Calculated properties

Compound	Symmetry	Case	Theory	Remark	ΔEf [eV]
AgCu4Al5	Cm	neutral Al-on-Cu antisite (next to 7 Al and 4 Cu), 30-atom cell, from the pure elements	r2SCAN meta-GGA	doubtful: it includes the strain energy of another functional's geometry	1.1
PdSb2	Pa-3	neutral antimony interstitial (Sb(i)), supercell of 24 atoms, under palladium-rich conditions	PET-OMat-S (machine-learned potential)	-	2.8
TaNbN2	P-6m2	neutral antisite niobium on the tantalum sublattice (NbTa), 48-atom cell, μi = μi(pure element)	TPSS	doubtful: it includes the strain energy of another functional's geometry	-0.2
Al2AsSb	P1	neutral aluminum-site vacancy (VAl) (site 5 of 6), 24-atom cell, μi = μi(pure element)	DFT (PBEsol)	-	2.6
Mo4S3Se4Te	Pm	neutral selenium-site vacancy (VSe) (site 1 of 4), 24-atom cell, μi = μi(pure element)	r²SCAN+D3(BJ)	-	2.9
wurtzite GaP	P63mc	neutral gallium-site vacancy (VGa), -1.5% biaxial (0001) strain, 36-atom supercell, P-rich conditions	PET-OMat-S+D3(BJ) (machine-learned potential)	-	3.5
LiGeTaO5	C2/c	neutral tantalum-site vacancy (VTa), 32-atom cell, μi = μi(pure element)	DFT (PBEsol)	-	19.3
LuScSi2O7	C2	neutral oxygen-site vacancy (VO) (site 3 of 4), 33-atom cell, μi = μi(pure element)	DFT (PBE)	-	5.3
Sc3In3GaN7	Cm	neutral indium-site vacancy (VIn) (site 1 of 3), 42-atom cell, μi = μi(pure element)	SevenNet-0 (machine-learned potential)	-	1.2
RuCo2PtAl4	Cmmm	neutral Co-on-Pt antisite, under -1.5% of biaxial strain in the (001) plane ({100} on the underlying tetragonal axes), 32-atom cell, from the pure elements	DFT-LDA	doubtful: it includes the strain energy of another functional's geometry	1.1
InN	F-43m	neutral Cu interstitial, 32-atom cell, N-rich	PBE+D3(BJ)	doubtful: it includes the strain energy of another functional's geometry	2.6
rock-salt PbTe	Fm-3m	neutral tellurium interstitial (Te(i)), supercell of 32 atoms, under lead-rich conditions	MACE-MPA-0 (machine-learned potential)	-	2.9
NbWS3Te	P3m1	neutral tellurium-site vacancy (VTe), 24-atom supercell, +0.8% in-plane biaxial strain, (0001)-oriented in the ordered crystal's frame, pure-element reservoirs	SevenNet-l3i5 (machine-learned potential)	doubtful: it includes the strain energy of another functional's geometry	1.3
LaAlO3	I4/mcm	neutral O interstitial, 40-atom cell, from the pure elements	RPBE	doubtful: it includes the strain energy of another functional's geometry	3.2
NaAlI4	Pnma	neutral iodine-site vacancy (VI) (site 1 of 3), 24-atom cell, μi = μi(pure element)	PW91	doubtful: it includes the strain energy of another functional's geometry	2.6
cubic SiP2	-	neutral boron in an interstitial position (B(i)), supercell of 24 atoms, under phosphorus-rich conditions	vdW-DF-cx	doubtful: it includes the strain energy of another functional's geometry	1.6
SnGe3Se2Te2	P1	neutral tellurium-site vacancy (VTe) (next to 5 Ge and 1 Sn), 32-atom cell, μi = μi(pure element)	SevenNet-0 (machine-learned potential)	doubtful	1.5
SnSi3Ge4	P-43m	neutral Ge vacancy, 32-atom cell, from the pure elements	optB88-vdW	doubtful: it includes the strain energy of another functional's geometry	1.5
ZrTi2SnTe8	P2/m	neutral antisite tellurium on the titanium sublattice (TeTi), 24-atom cell, μi = μi(pure element)	PBE+D3(BJ)	-	2.5
YNbO4	P21	neutral lithium in an interstitial position (Li(i)), 24-atom cell, μi = μi(pure element)	TPSS	doubtful: it includes the strain energy of another functional's geometry	-0.2
YPtCu4	F-43m	neutral yttrium-site vacancy (VY), 24-atom cell, μi = μi(pure element)	DFT (PBEsol)	doubtful: it includes the strain energy of another functional's geometry	4.3
SnGe3	Fmm2	neutral tin-site vacancy (VSn), supercell of 32 atoms, under tin-rich conditions	LAK	doubtful: it includes the strain energy of another functional's geometry	2.2
nevskite (BiSe)	-	neutral bismuth-site vacancy (VBi) (site 3 of 3), supercell of 36 atoms, under selenium-rich conditions	PBEsol+D3(BJ)	doubtful: it includes the strain energy of another functional's geometry	2.2
Ti2SeS	Imm2	neutral sulfur-site vacancy (VS), 32-atom cell, μi = μi(pure element)	MACE-MPA-0 (machine-learned potential)	-	3.9